Simulation summary

We ran B2GP-PLYP-D3(BJ)//ωB97X-D3(BJ) on the dissociation of GeH2FCl into GeHFCl and H in the gas phase (remark: not checked against measurements) and found that its bond dissociation energy at 0 K is 3.42 eV.

When a Cl atom (bonded to Ta of the surface) of reacted HCl (split into Cl (on Ta) and H (on Ta)) on distorted cubic TaN(100) without adsorbates (surface coverage 0.65 nm⁻²) is calculated with RPBE ΔSCF on r2SCAN+rVV10 geometries (remark: its lab check passed, but had no case like this; the thin slab distorts; the surface is metastable, as it has a lower form; the slab is probably too thin, so it may be 0.4 eV off; other products may be lower), the Cl 2p3/2 core-level binding energy (CLBE, Fermi-level reference, aligned to one measured peak) is 198.45 eV.

When Ga3Nb5 [I4/mcm, #140] (r2SCAN-relaxed structure) is calculated with HSE06 + Boltzmann transport with a constant mean free path (remark: the same calculation in r2SCAN missed its lab check; may not be converged; so anisotropic that a polycrystal's value can lie far from the mean), the Hall carrier density at 295 K from the absolute value of the average Hall coefficient is 3.42 ×10²² cm⁻³ and the Hall mobility at 295 K divided by the mean free path in nm is 0.805 cm² V⁻¹ s⁻¹.

We ran RPBE on pseudomorphic tantalum on platinum (111) (remark: the same calculation in r2SCAN+rVV10 missed its lab check on wetting) and found that its formation energy per atom of monolayer 1 relative to the unstrained bulk metal (negative = wetting) is 0.04 eV, its formation energy per atom of monolayer 2 relative to the unstrained bulk metal is -0.04 eV, its formation energy per atom of monolayer 3 relative to the unstrained bulk metal is 0.23 eV, its energy per unit area to cover the bare substrate with one monolayer taken from the bulk metal is 0.09 J m-2, its E_b(1 ML) = (E_slab + N E_atom − E_ML/slab)/N is 7.44 eV and its energy per atom for the first ML to go subsurface, under the outermost substrate layer is -1.46 eV.

We ran r2SCAN on Al,Gd-codoped polar orthorhombic (Pca2_1) ZrO2 with Al on 6.25% and Gd on 6.25% of the cation sites and compensating vacancies on 3.12% of the O sites (cell and ions relaxed to zero stress, single Zr28Al2Gd2O62 SQS cell, single-domain state, 1 along the long axis, 3 along P measured from the fluorite phase) (remark: not checked against measurements; a more distorted form of the stress-free polar phase is lower) and found that its piezoelectric tensor element e33 is -1.90 C/m2, its piezoelectric tensor element e31 is -1.90 C/m2, its piezoelectric tensor element e32 is -1.69 C/m2, its piezoelectric tensor element e15 is -0.26 C/m2 and its piezoelectric tensor element e24 is 0.84 C/m2.

We ran r2SCAN+rVV10 on one triplet O2 molecule in porous OSG (SiCOH) network of composition Si27C18O45H54 with three Si atoms for every two methyl groups (at the TS, bottleneck of one cell, d(center–nearest atom) = 3 Å in the unperturbed host, guest–host d_min = 2.84 Å for O···H) (remark: the glass is a bond-switching model; the search can miss sites where the gas takes an electron or reacts; a lower path may be missing; the top is approximate, as no saddle converged) and found that its atoms-in-molecules (AIM) net molecular charge is -0.01 e, its integrated spin density on the molecule divided by the free-molecule value is 1, its bond distance within the molecule is 1.224 angstrom, its maximum atomic displacement of the glass is 0.15 angstrom and its host strain energy is 0.00 eV.

When the Mg-H pair (Mg(Si)–H(i)) in alpha-quartz O2Si [P3221, #154] (total magnetization (μB): 0 for q = +1, 1 for q = 0, metastable minimum for q = 0) is calculated with HSE06 (remark: it has rearranged away from the named sites; a lower electronic state was found; such energies were too low in their lab check), the vertical photoluminescence energy for electron capture at charge +1 is 1.22 eV and the vertical photoionization energy for hole emission from charge state +1 is 6.61 eV.

When the removal of one surface atom as CF4(g) on F-adsorbed diamond(100) (θ = 7.9 F/nm², clean starting surface: 2×1, symmetric dimers) (A = 1.01 nm² per surface cell) is calculated with RPBE//r2SCAN+rVV10 (remark: not checked against measurements; an upper bound; r2SCAN+rVV10's magnetism here may be an artefact), the ΔE_removal at the most favorable site found, with any ligands drawn from the surface is 7.60 eV.